First-principles data

Al$_2$S$_2$Se [#44] | DFT-LDA | mean electron mass: 0.37 electron masses
CsCO$_3$ [#167] | r2SCAN meta-GGA | energy of formation: -1.44 eV per atom